r2SCAN+rVV10 predicts that magnesium-doped Hf0.5Zr0.5O2 in the polar Pca2_1 phase, Mg on 3.12% of cation sites with compensating V_O on 1.56% of O sites ((001) film with εxx = εyy = 0% in the film plane, one Zr16Hf15MgO63 SQS supercell, homogeneous reversal via space group Pbcm, O atoms traversing the cation planes) has a mean anion displacement relative to the cations of 0.703 Å and a mean effective charge of an anion over its switching displacement of -2.00 e.
r2SCAN-D4/SMD//B3LYP-D4 predicts that the wet-etch step in which NH3 in water breaks the Al-N bond of the AlN cluster model Al(OH)2(H2O)-NHAl(OH)2(H2O) (3 additional explicit H₂O, etchant at 1 mol L⁻¹, path starting with binding of the new group at the metal center) (remark: this method missed its lab check; includes the metal's uptake of water; the metal may hold too few waters; forms with a further bridge, which can be much lower, were left out) has a ΔG(separated reactants → reactant complex) at 25 °C of -27.9 kJ/mol, a ΔG‡(TS1) vs. separated reactants (Al–N formation, 25 °C) of 12.6 kJ/mol, a relative Gibbs energy ΔG of the intermediate (bond uncleaved, incoming non-water group bound to the metal, 25 °C, separated reactants as zero) of -11.7 kJ/mol, a relative free energy of TS2 at 25 °C (Al-N cleavage, separated reactants taken as zero) of 35.6 kJ/mol and a Gibbs energy ΔG of the post-reactive complex relative to the reactants at infinite separation (25 °C) of -39.4 kJ/mol.